Computed values

With DFT (PBEsol), we obtain for P replacing Ni in wolframite-type NiMoO4 (sublattice concentration 1/4) (remark: not the ground state) a theoretical energy gap between occupied and unoccupied states of 0.000 eV.
Calculations on the (100) surface of Ti2PdSi2 (space group P4/mbm) (12.4 Å film) with optB88-vdW (remark: doubtful: it includes the strain energy of another functional's geometry) yield a surface energy γ of 2.13 J/m².
Calculations on a neutral Al-on-Ga antisite (site 2 of 7) in Ga7AlAsSb7 (space group R3m) (48-atom cell, from the pure elements) with DFT (r2SCAN) yield a formation energy E_f of -0.04 eV.
Calculations on CaNbO3 (space group R3c) with DFT (r2SCAN) yield an average DOS within approximately ±0.4 eV of the Fermi level of 0.333 states/eV per atom.
With rev-vdW-DF2, we obtain for a (010)-oriented surface of Pb3Zn2S5 (space group C2/m) (4.1-Å-thick slab) a theoretical direct gap Eg,dir of 1.736 eV.
Calculations on ScTa3Nb5 (space group Imm2) with r2SCAN+D3(BJ)+SOC yield an average DOS within approximately ±0.4 eV of the Fermi level of 1.309 states/eV per atom.
With DFT (r2SCAN), we obtain for H replacing O (site 3 of 3) in NaFeSe2O8 (space group C2/m) (sublattice concentration 1/24) a unit cell dimension a of 8.146 angstrom, a b of 5.592 angstrom, a lattice constant c of 7.209 angstrom, a mean dopant–nearest-neighbour distance of 1.498 angstrom and a ΔV_atom/V_atom of 2.442 %.
Calculations on I substituting for S (site 1 of 2) in a sheet of Mo2S2SeTe (1 in 12) with DFT-LDA yield a theoretical largest gap near EF of 1.071 eV and a theoretical energy gap between occupied and unoccupied states of 0.000 eV.
With PET-OMAD-S (machine-learned potential), we obtain for a (101)-oriented surface of Mg2Sc2Zr (space group I4/mmm) (9.5-Å-thick slab) a surface energy γ of 1.29 J/m².
Calculations on a (010)-oriented surface of OII-HfO2 (8.2-Å-thick slab) with HISS+SOC yield a theoretical direct gap Eg,dir of 6.468 eV. Experiment gives bulk HfO2 (phase not stated) a smallest direct gap of 5.9 eV.
With DFT (r2SCAN), we obtain for a neutral vacancy on the Fe sublattice (next to 3 Fe and 7 Ga) in ScFe5Ga7 (space group Cm) (relative to the pure elements, supercell of 26 atoms) a formation energy E_f of 1.19 eV.
Calculations on Pt2ZnGa2 (space group P-3m1) with DFT (r2SCAN) yield an average DOS within approximately ±0.4 eV of the Fermi level of 0.282 states/eV per atom.